HSE06 predicts that MgCl$_2$ (magnesium chloride) (Pnnm, No. 58) has a computed minimum direct band gap of 6.409 eV. As measured, MgCl2 (R-3m) has a band gap of 9.2 eV. HSE06 gives Al3 As2 Sb1 (Imm2, No. 44) (+2.4% uniaxial strain along [100]) a computed minimum direct band gap of 1.859 eV. HSE06@PBE gives Pt1 S7 Se1 Sn3 (R3m, No. 160) (-0.5% uniaxial strain along [0001]) a computed minimum direct band gap of 1.436 eV. HSE06@PBE predicts that BaHgTe2 (R-3m) has a computed minimum direct band gap of 0.890 eV.